an isolated pair of neutral Ca and Se atoms, lowest electronic state found, spin-unrestricted
functional: scalar-relativistic MP2
remark: unlike r2SCAN's
net number of unpaired spins (1.2 Å apart): 0.00

InGaZnO4 (amorphous, low density, 4.75 g/cm³), O atom (bonded to 3 In; 3.40 Å from the defect) at interstitial H (charge -1; as a hydroxyl; nearest metals In at 2.5 Å, Zn at 2.5 Å, In at 2.8 Å, Ga at 2.9 Å and In at 3.0 Å)
functional: r²SCAN
remark: such values missed their lab check; a learned potential made the glass; metals trap two of the electrons, and in HSE06 such forms are almost never as stable as charge +1
quadrupole coupling C_Q of ¹⁷O: 5.45 MHz
field-gradient asymmetry η: 0.58

Si(100)-(2×1):Cl with one Cl per dimer atom, etch step (*Ge)(*Si)(*SiCl)SiCl + HCl(g) → (*Ge)(*SiCl)SiCl2 + *SiH (HCl breaking the Si-Si back bond; Ge in place of one of the site's Si neighbours), 1.18 nm² supercell
functional: RPBE//r2SCAN+rVV10
remark: r2SCAN+rVV10 missed its lab check on barriers; a higher saddle may lie on the way
activation barrier (from the adsorbed state): 2.23 eV
transition-state energy (relative to the separated reactants): 2.30 eV
reverse barrier: 1.40 eV
overall barrier (largest rise from any state to a later one): 2.30 eV

gas-phase ligand-exchange reaction WF6 + AlI3 → WF5I + AlFI2
functional: ωB97X-D3(BJ) (ωB97X-V for some structures)
transition-state entropy at 298 K and 1 bar (relative to the separated reactants, singlet path): -154.0 J/(mol K)
zero-point contribution to the transition-state enthalpy (relative to the separated reactants, singlet path): 1.5 kJ/mol

OH-terminated amorphous Al2O3 (7.2 OH nm⁻²), reaction [C6H6N]* + GaMe3 → Me* + [C6H6N]GaMe2 (GaMe3 = trimethylgallium) at a full inhibitor layer of aniline (bound by aniline + OH* → C6H6N* + H2O; 4.5 per nm²), in-plane cell area 1.11 nm², pressure of the gas 10 Pa
functional: transition-state theory on r2SCAN+rVV10
remark: not checked against measurements; from a constrained structure, not a true saddle; one patch of a glass that a learned potential made; the slab has a lower form; with estimated vibrations
log10 of the prefactor of the reaction from the adsorbed state in s⁻¹ (250 °C): 8.5
log10 of the rate constant of the reaction from the adsorbed state in s⁻¹ (250 °C): -14.9

aqueous cleavage of the Si-O bond of Si(OSiH3)2(CH3)-OSiH3 (a cluster model of a low-k organosilicate) by H2O2 (keeping its O-O bond), explicit solvation by 3 further H2O, 1 mol dm⁻³ etchant, by an associative mechanism
functional: B3LYP-D4/C-PCM
remark: this method missed its lab check
Gibbs energy rise at 25 °C (between the two points that set ωB97M-V's barrier): 114.0 kJ/mol

zircon-type HfSiO4, complex of a N atom occupying an O lattice site and an interstitial H atom, charge state +2, C1 symmetry
functional: r²SCAN
distance H···O (to the nearest acceptor that the defect's H faces): 1.968 Å
bond length N-H (at the defect): 1.029 Å
net spin moment: 0 μB

the reaction Ni(cyclo[CCHCHCHCH])(Cp)* → Ni(Cp)* + cyclo[CCHCHCHCH]* on Ni(111)
functional: r2SCAN+rVV10//rev-vdW-DF2
remark: the same calculation in rev-vdW-DF2 missed its lab check; no saddle, and the path may rise further; the top lies below the separated reactants or products
energy of the proposed path's top above the adsorbed reactant: 0.86 eV

the gas-phase dissociation SH(NMe2)⁺ → S(NMe2)⁺ + H
functional: ωB97M-V//ωB97X-D3(BJ)
remark: not checked against measurements
dissociation energy at 0 K: 2.85 eV

orthorhombic Al4NiLu (Cmcm, #63), r²SCAN geometry, a < c < b setting
functional: r2SCAN + Boltzmann transport with a constant relaxation time
remark: this method missed its lab check on Hall coefficients for a constant mean free path; so anisotropic that a polycrystal's value can lie far from the mean
ordinary weak-field Hall coefficient at 295 K (negative if electron-like) (field along a): 2.17 ×10⁻¹⁰ m³/C
ordinary weak-field Hall coefficient at 295 K (negative if electron-like) (field along b): 1.11 ×10⁻¹⁰ m³/C
ordinary weak-field Hall coefficient at 295 K (negative if electron-like) (field along c): 0.571 ×10⁻¹⁰ m³/C
ordinary weak-field Hall coefficient at 295 K (negative if electron-like) (averaged over directions): 1.28 ×10⁻¹⁰ m³/C

clean (100) facet of TiN, ordered monolayer of the alkyne C14H26 (R-C≡CH → RCC* + ½ H2, R = dodecyl), grafting density 3.2 molecules/nm², 2 per simulation cell
functional: rev-vdW-DF2
remark: this kind of calculation missed its lab check; such tilts were far too large
mean tilt of the tails from the surface normal: 57 degrees

gas-phase reaction Mo(MeCp)(CO)2(NO) + C6H5OH → Mo(OC6H5)(CO)2(NO) + MeCpH, second reactant: a molecular model of a phenolic hydroxyl; surface modeled: an oxidised carbon mask, or a resist; MeCpH: 1-methylcyclopentadiene
functional: ωB97M-V//ωB97X-D3(BJ)
remark: not checked against measurements; the new group bends back onto the metal, which a surface may not allow
reaction enthalpy at 298 K: 145.0 kJ/mol
Gibbs energy of reaction at 100 °C and 1 bar: 141.6 kJ/mol
Gibbs energy of reaction at 200 °C and 1 bar: 141.2 kJ/mol
Gibbs energy of reaction at 300 °C and 1 bar: 140.8 kJ/mol
Gibbs energy of reaction at 400 °C and 1 bar: 140.6 kJ/mol

anatase TiO2 with 2 Al for Ti and 1 O vacancy in 12 formula units, one quasi-random cell, stress-free, space group P1, the ideal anatase cell's axes a ≤ b
functional: GGA-PBEsol
remark: not checked against measurements
lattice constant a: 3.708 Å
lattice constant b: 3.829 Å
lattice constant c: 9.609 Å
volume per formula unit: 34.11 Å³
largest deviation of a cell angle from 90°: 0.6 degrees

hexagonal Ag5Sr (P6/mmm, #191), r²SCAN geometry
functional: LAK
ballistic conductance per area (across the (0001) plane): 0.788 ×10¹⁵ S/m²
ballistic conductance per area (across the (10-10) plane): 0.547 ×10¹⁵ S/m²
ballistic conductance per area (across the (11-20) plane): 0.561 ×10¹⁵ S/m²
ballistic conductance per area (across the (10-11) plane): 0.724 ×10¹⁵ S/m²

the MnP-type NiSi(010) / 4 atomic planes of bcc Mo(110) / MnP-type NiSi(010) junction, listed from the bottom up, matched at 3:13:3 surface cells, strained by up to 3.3%, each crystal's close-packed rows turned from the last one's by 1° then 1°
functional: r²SCAN
remark: an idealized interface; a lower structure may exist
interlayer spacing (between the Mo and the upper NiSi): 2.16 Å
shortest Mo-Si distance (between the Mo and the upper NiSi): 2.47 Å
shortest Mo-Ni distance (between the Mo and the upper NiSi): 2.45 Å

β-Si3N4, interstitial N, total magnetic moment 1 μB for q = -2 and 0 μB for q = -3, metastable configuration at q = -3
functional: r²SCAN
remark: one charge is never the lowest (negative U); the carrier changes its orbital on the way; one vibration describes it poorly; such barriers missed their lab check, and real ones can be far lower
classical capture barrier from the configuration-coordinate curves (electron capture at charge -2): 0.06 eV
Marcus capture barrier (electron capture at charge -2): 0.05 eV
Marcus capture barrier (hole capture at charge -3): 0.11 eV

reaction Ru(dmbd)* + O* → Ru(CH3C(CH)C(CH2)CH3)* + OH* on Ru(0001), dmbd: 2,3-dimethylbutadiene
functional: optB88-vdW//rev-vdW-DF2
remark: this method puts whole depositions too far uphill
reaction energy (each species adsorbed separately): 0.66 eV

AlHCl adsorbed on Cu(111)
functional: r2SCAN+rVV10//rev-vdW-DF2
remark: the same calculation in rev-vdW-DF2 missed its lab check
formation energy (against Al(s) and HCl(g)): -1.97 eV

diamond-cubic Ge (Fd-3m), Se on Ge's site, net spin 0 μB at charge +2 and 1 μB at charge +1
functional: DD-r2SCAN + one-dimensional multiphonon theory with HSE06 coupling
remark: other routes probably dominate; such values missed their lab check badly, and real capture can be far faster
direct multiphonon capture cross-section at 300 K (hole capture at charge +1): 4.6e-23 cm²

α-quartz SiO2, interstitial Au atom, charge 0, spin 1/2, about C1 symmetry, nucleus: O with 2 Si at 1.61 to 1.62 Å, 3.1 Å from the atom with the most spin
functional: PBEsol on HSE06 geometries
remark: this charge is never the stable one
isotropic ¹⁷O hyperfine coupling a: -9.74 MHz
axial ¹⁷O hyperfine coupling b (A∥ = a + 2b): -1.96 MHz
quadrupole coupling eQVzz/h of ¹⁷O: -5.23 MHz
net spin on the atom (in its Voronoi cell): 0.019 electrons

cleavage of fluorine from surface-bound MoF6, with MoF5 and F both staying adsorbed, on Mo3Si(110) terminated by silicon
functional: harmonic transition-state theory on optB88-vdW//rev-vdW-DF2
remark: the same calculation in rev-vdW-DF2 missed its lab check on barriers; the barrier may be too low, as DFT didn't follow the whole path
log10 of the forward rate constant in s⁻¹ (200 °C): 4.2
log10 of the forward rate constant in s⁻¹ (300 °C): 5.5
log10 of the forward rate constant in s⁻¹ (400 °C): 6.3
log10 of the backward rate constant in s⁻¹ (300 °C, per site at unit coverages): -3.0
log10 of the reaction probability per collision from the gas (300 °C): 0.0

monoclinic HfO2 (P21/c), interstitial H, net spin 1 μB at charge 0 and 0 μB at charge -1
functional: DD-r2SCAN
remark: one charge is never the lowest (negative U); such values missed their lab check
emission width at 0 K (electron capture at charge 0): 0.61 eV

B4-type ZnO with 50% of its cation sites occupied by Mg, columnar dopant ordering along the c axis, homogeneous ferroelectric switching via the layered hexagonal (h-BN-like) state, Zn24Mg24O48 supercell, zero external stress
functional: HSE06 on r2SCAN+rVV10 geometries
calculated band gap (at the transition state): 3.72 eV

amorphous indium gallium oxide (In:Ga = 1:1 in atomic ratio) with interstitial oxygen, charge 0, as a peroxide ion, with O bonded to Ga at 1.90 Å, In at 2.43 Å, and O bonded to In at 2.12 Å, In at 2.14 Å
functional: r²SCAN
remark: a learned potential made the glass
O-O bond length: 1.452 Å
highest harmonic wavenumber of the defect's atoms, with the host held: 928 cm-1
mean Bader charge of that O: -0.70 e

bixbyite In2O3
functional: HSE
on-site force constant of O (softest direction): 9.1 eV/Å²
on-site force constant of O (intermediate direction): 10.1 eV/Å²
on-site force constant of O (stiffest direction): 16.7 eV/Å²

an isolated pair of neutral B and Xe atoms, lowest electronic state found, relative to the separate atoms
functional: scalar-relativistic ωB97M-V
remark: not checked against measurements
interaction energy (1 Å apart): 68.05 eV
interaction energy (1.1 Å apart): 46.73 eV
interaction energy (1.2 Å apart): 31.68 eV
interaction energy (1.3 Å apart): 21.43 eV
interaction energy (1.4 Å apart): 14.53 eV
interaction energy (1.5 Å apart): 9.933 eV

cleavage of hydrogen from surface-bound COOH, with CO2 and H both staying adsorbed, on RuAl(100) terminated by aluminum
functional: r2SCAN+rVV10//rev-vdW-DF2
remark: the same calculation in rev-vdW-DF2 missed its lab check
activation barrier from the adsorbed reactant: 1.17 eV

4H-SiC(0001), with one H on each top Si atom, after adsorbing 6.1 HCl per nm², removal of one surface atom as SiHCl2(g), 0.98 nm² cell
functional: HSE06//r2SCAN+rVV10
remark: not checked against measurements; a rebuilt layer, which a real surface needn't reach; an upper bound; on the hexagonally stacked one of this polytype's two terraces
removal energy (at the easiest site found, with any ligands taken from the surface): 2.05 eV

the gas-phase reaction WCl5(PMe3) → WCl5 + PMe3
functional: a collision-limit estimate on ωB97M(2)//PBE0-D3(BJ)
remark: not checked against measurements; spin-orbit coupling is treated only roughly
log10 of an upper bound on the high-pressure rate constant in s⁻¹ (200 °C): 1.7
log10 of an upper bound on the high-pressure rate constant in s⁻¹ (300 °C): 4.6
log10 of an upper bound on the high-pressure rate constant in s⁻¹ (400 °C): 6.6

clean W(110), C atom (bonded to H, C and S, and to W of the surface; one of 2 alike) of intact adsorbed thiophene, coverage 0.88 × 10¹⁴ cm⁻²
functional: PBEsol ΔSCF on r2SCAN+rVV10 geometries
remark: not checked against measurements; at best metastable, as a reacted form is lower
core-level C 1s binding-energy shift (relative to C bonded to H, C and S in gaseous thiophene, after adding the adsorbate-free surface's work function): -1.65 eV

substitutional Ge impurity at a lattice site 5.2 Å beneath the (111) surface of Mo
functional: r2SCAN+rVV10 on rescaled rev-vdW-DF2 geometries
remark: the same calculation in rev-vdW-DF2 missed its lab check on pure metals
substitution energy (Ge taken from solid Ge, Mo returned to solid Mo): 0.39 eV

WSi2 (I4/mmm), free-standing 0.68 nm thick (110) film, 3 atomic layers, with 5.6 H atoms/nm² adsorbed in an ordered layer on the top face
functional: r²SCAN
density of states at the Fermi level (per atom of the conductor): 0.628 states/(eV atom)